DFT results

HSE06 predicts that Ir2NiCu2Al5 [#8] (remark: doubtful: it includes the strain energy of another functional's geometry) has a formation enthalpy of -0.59 eV atom⁻¹.
r2SCAN predicts that Mg2SnS4 [#227] has a formation enthalpy of -1.14 eV atom⁻¹.
TM predicts that TaV3O8 [R-3] has a formation enthalpy of -2.41 eV atom⁻¹.
MACE-MPA-0 (machine-learned potential) predicts that L12 Pd3Au has a formation enthalpy of -0.05 eV atom⁻¹.
HSE06 predicts that MoPdTe4 [#8] (remark: doubtful: it includes the strain energy of another functional's geometry) has a formation enthalpy of -0.19 eV atom⁻¹.
LDA gives Mo4S3SeTe4 [#156] (remark: doubtful: it includes the strain energy of another functional's geometry) a formation enthalpy of -0.58 eV atom⁻¹.
r2SCAN predicts that Fe2CoPtNi2 [#99] has a formation enthalpy of -0.07 eV atom⁻¹.
rev-vdW-DF2 predicts that CoV2S6 [#12] has a formation enthalpy of -0.82 eV atom⁻¹.
AM05 predicts that Hg3Zn2S5 [#8] has a formation enthalpy of -0.55 eV atom⁻¹.
LDA gives Ge3Bi2Se6 [#160] (remark: doubtful: it includes the strain energy of another functional's geometry) a formation enthalpy of -0.28 eV atom⁻¹.
r2SCAN gives Ni3Cu [#59] a formation enthalpy of 0.07 eV atom⁻¹.
r2SCAN predicts that Ga4BP5 [#160] has a formation enthalpy of -0.36 eV atom⁻¹.
HSE06 predicts that In4Ga2P3As3 [P-4m2] (remark: doubtful: it includes the strain energy of another functional's geometry) has a formation enthalpy of -0.37 eV atom⁻¹.
HSE06 gives CaHgGe [#62] (remark: doubtful: it includes the strain energy of another functional's geometry) a formation enthalpy of -0.47 eV atom⁻¹.
BLYP gives TiTaFePt [#216] (remark: doubtful: it includes the strain energy of another functional's geometry) a formation enthalpy of -0.37 eV atom⁻¹.
MS-B86bl predicts that RhAgCu2 [Pmm2] (remark: doubtful: it includes the strain energy of another functional's geometry) has a formation enthalpy of 0.15 eV atom⁻¹.
rVV10 gives TaWCo3Al3 [#25] (remark: doubtful) a formation enthalpy of -0.14 eV atom⁻¹.
rMS-RPBEl predicts that LuFeZn4 [#216] has a formation enthalpy of -0.14 eV atom⁻¹.
PBEsol gives Ir4AgGa3 [P4/mmm] a formation enthalpy of -0.18 eV atom⁻¹.
PET-OMat-S (machine-learned potential) predicts that W2ZrS5Te [#156] (remark: doubtful: it includes the strain energy of another functional's geometry) has a formation enthalpy of -0.79 eV atom⁻¹.
r2SCAN+rVV10 gives SrAuAs [P63/mmc] (remark: doubtful: it includes the strain energy of another functional's geometry) a formation enthalpy of -1.06 eV atom⁻¹.
PBEsol gives Sn6Ge3Si5 [R3m] a formation enthalpy of 0.12 eV atom⁻¹.
SevenNet-0 (machine-learned potential) predicts that Ag2GaBSe4 [Aem2] has a formation enthalpy of -0.24 eV atom⁻¹.
PET-OMat-S (machine-learned potential) predicts that K5CuAs2 [#166] has a formation enthalpy of -0.34 eV atom⁻¹.